compound, symmetry, system, theory, remark, result
ordered Hf₀.₅Zr₀.₅O₂, "Pc, No. 7", "point defect C_O, on the O site with 2 Hf + 2 Zr neighbours at a mean 2.19 Å, and after electron capture on the O site with 2 Hf + 2 Zr neighbours at a mean 2.19 Å, net spin 0 μB at charge +4 and 1 μB at charge +3, metastable at charge +3", r2SCAN, it has rearranged away from the named sites; this method missed its lab check, transition level above valence band (+4/+3) 3.47 eV; transition level below conduction band (+4/+3) 1.00 eV
orthorhombic ordered Mg₀.₅Zn₀.₅O, "Pmc2₁, No. 26", "point defect W_Zn, atomically ordered alloy", G0W0 from r2SCAN + r2SCAN relaxation energies, "spin-orbit coupling matters here, and is left out; less sure for a partly filled d or f shell; an unsure finite-size correction; the host's gap may be too narrow; not converged with the cell's size; not checked against measurements", transition level above valence band (+4/+3) 1.38 eV
B4 zinc oxide, -, "nearest-neighbor V_Zn–F_O pair, μ_tot(q = 0) = 1 μB, μ_tot(q = -1) = 0 μB", HISS, this method missed its lab check, transition level above valence band (0/-1) 1.28 eV; transition level below conduction band (0/-1) 2.18 eV
alpha-quartz GeO2, P3121, "vacancy of Ge, net spin 0 μB at charge 0 and 1 μB at charge -1, in a metastable form at charge 0", HSE06, it has rearranged away from the named sites; one charge is never the lowest (negative U), transition level above valence band (0/-1) 3.51 eV; transition level below conduction band (0/-1) 2.07 eV
interstitially incorporated Ni in amorphous Y₂O₃, -, average of the lowest-energy sites of the cells, DD-PBE0 on r2SCAN geometries, not checked against measurements; a learned potential made the glass; charge or spin leaves the guest in some cells; an electronic state is unsure, transition level above valence band (0/-1) 4.98 eV
stibnite antimony trisulfide, -, point defect Wᵢ, DD-RSH-CAM, "a lower state may be missing; spin-orbit coupling matters here, and is left out; less sure for a partly filled d or f shell; this method missed its lab check", transition level above valence band (+5/+3) 0.77 eV; transition level below conduction band (+5/+3) 1.04 eV; transition level above valence band (-1/-2) 1.43 eV; transition level below conduction band (-1/-2) 0.38 eV
C on S's site beside C on S's site across the layer in free-standing monolayer 2H-MoS2, -, -, r2SCAN+rVV10 + SOC, such values missed their lab check, transition level above valence band (+1/0) -0.26 eV; transition level below conduction band (+1/0) 1.99 eV; transition level relative to the vacuum level (+1/0) -6.38 eV; transition level above valence band (0/-1) 0.89 eV; transition level below conduction band (0/-1) 0.84 eV; transition level relative to the vacuum level (0/-1) -5.23 eV
alpha-silicon nitride, -, point defect Alᵢ, HSE06, a lower state may be missing; a charge may not be stable; an unsure finite-size correction; the carriers may be the host's own; the host's gap may be too narrow; this method missed its lab check, transition level above valence band (-3/-5) 5.88 eV; transition level below conduction band (-3/-5) 0.26 eV
cubic ordered Mg₀.₁₂₅Zn₀.₈₇₅Se, "F-43m, No. 216", "point defect Cl_Se, ordered alloy, 16e site, first shell of 3 Zn and 1 Mg atoms, mean neighbour distance 2.47 Å", HSE06 + a hydrogenic model with r2SCAN's band mass, the host's gap may be too narrow; this method missed its lab check, transition level above valence band (+1/0) 2.47 eV; transition level below conduction band (+1/0) 0.02 eV
θ-Al2O3, C2/m, "F on O's site next to F on O's site, in its lowest form at each charge", HSE06, the pair may not be bound; not checked against measurements, transition level above valence band (+2/0) 5.32 eV; pressure coefficient of the transition level's height above the valence band (+2/0) 7 meV/GPa; pressure coefficient of the transition level's depth below the conduction band (+2/0) 38 meV/GPa
interstitially incorporated La in amorphous HfSiO₄, -, average of the lowest-energy sites of the cells, HSE06 on r2SCAN geometries, "not checked against measurements; a learned potential made the glass; charge or spin leaves the guest in some cells; a charge between them is left out, as it didn't stay on the guest", transition level above valence band (+3/+1) 4.14 eV
rock-salt magnesium oxide, -, "point defect Zr_Mg, μ_tot(q = +2) = 0 μB, μ_tot(q = +1) = 1 μB", HSE06, -, transition level above valence band (+2/+1) 4.92 eV; transition level below conduction band (+2/+1) 1.62 eV
tetragonal ordered Mg₀.₅Zn₀.₅Se, "P-4m2, No. 115", "point defect Sb_Mg, atomically ordered alloy", G0W0 from r2SCAN + r2SCAN+rVV10 relaxation energies, a charge may not be stable; an unsure finite-size correction; the host's gap may be too narrow; not converged with the cell's size; not checked against measurements, transition level above valence band (+3/+2) 0.34 eV
boron adatom on a free-standing trigonal-prismatic (2H) MoTe₂ monolayer, -, -, dielectric-dependent range-separated hybrid r2SCAN, the same atoms are lower as another defect; such values missed their lab check, transition level above valence band (+1/0) 0.93 eV; transition level below conduction band (+1/0) 0.97 eV; transition level relative to the vacuum level (+1/0) -4.47 eV; transition level above valence band (0/-1) 1.60 eV; transition level below conduction band (0/-1) 0.30 eV; transition level relative to the vacuum level (0/-1) -3.80 eV
orthorhombic GeAsSe, "Pnna, No. 52", point defect Pdᵢ, r2SCAN+rVV10 with HSE06 band edges, a lower state may be missing; less sure for a partly filled d or f shell, transition level above valence band (+2/+1) 0.45 eV; transition level below conduction band (+2/+1) 1.82 eV; transition level above valence band (+1/0) 0.74 eV; transition level below conduction band (+1/0) 1.53 eV
tetragonal ordered Ga₀.₅Al₀.₅Sb, "P-4m2, No. 115", "point defect Se_Sb, atomically ordered alloy", r2SCAN+rVV10 with HSE06 band edges + a hydrogenic model with r2SCAN's band mass, "spin-orbit coupling matters here, and is left out; this method missed its lab check", transition level above valence band (+1/0) 1.08 eV; transition level below conduction band (+1/0) 0.01 eV
cubic ordered In₀.₂₅Al₀.₇₅As, "P-43m, No. 215", "point defect Crᵢ, atomically ordered alloy", HSE06, a lower state may be missing; less sure for a partly filled d or f shell; a charge may not be stable; this method missed its lab check, transition level above valence band (+2/+1) 0.03 eV; transition level below conduction band (+2/+1) 2.12 eV
greenockite (cadmium sulfide), -, point defect Sc_Cd, DD-RSH-CAM + a hydrogenic model with r2SCAN's band mass, less sure for a partly filled d or f shell; this method missed its lab check, transition level above valence band (+1/0) 2.78 eV; transition level below conduction band (+1/0) 0.03 eV
monoclinic IGZO, "P2/m, No. 10", "nearest-neighbor Zn_Ga–Ga_Zn pair, ordered-cation model, N↑ − N↓ equivalent to 1 μB at q = +1 and 0 μB at q = 0, q = 0 not in its lowest-energy configuration but a metastable one", DD-r2SCAN, -, transition level above valence band (+1/0) 0.91 eV; transition level below conduction band (+1/0) 3.18 eV
extra Ag atom in H-free amorphous silicon oxycarbide with 9% C, -, average of the lowest-energy sites of the cells, r2SCAN+rVV10 on r2SCAN geometries, not checked against measurements; the glass is a bond-switching model, transition level above valence band (+1/-1) 3.19 eV
zircon (ZrSiO₄), -, point defect Pdᵢ, HSE06, a lower state may be missing; less sure for a partly filled d or f shell; a charge may not be stable; the carriers may be the host's own; the host's gap may be too narrow; this method missed its lab check, transition level above valence band (-2/-3) 6.45 eV; transition level below conduction band (-2/-3) 0.00 eV
GaAl3P4, P-43m, "interstitial Mn, an ordered alloy", r2SCAN with HSE06 band edges, a lower state may be missing; less sure for a partly filled d or f shell, transition level above valence band (+2/+1) 1.34 eV; transition level below conduction band (+2/+1) 0.97 eV; transition level above valence band (+1/0) 1.89 eV; transition level below conduction band (+1/0) 0.42 eV
wurtzite aluminum nitride, -, "nearest-neighbor Nᵢ–Zr_Al pair, lowest-energy configuration for each charge state", r2SCAN, not checked against measurements, transition level above valence band (+1/0) 1.33 eV; pressure coefficient of the transition level's height above the valence band (+1/0) -6 meV/GPa; pressure coefficient of the transition level's depth below the conduction band (+1/0) 48 meV/GPa
polar orthorhombic hafnium oxide, "Pca2₁, No. 29", point defect Co_Hf, HSE06, less sure for a partly filled d or f shell; the host's gap may be too narrow; this method missed its lab check, transition level above valence band (+2/-1) 0.95 eV; transition level below conduction band (+2/-1) 5.14 eV; transition level above valence band (-1/-2) 2.03 eV; transition level below conduction band (-1/-2) 4.06 eV; transition level above valence band (-2/-3) 5.72 eV; transition level below conduction band (-2/-3) 0.38 eV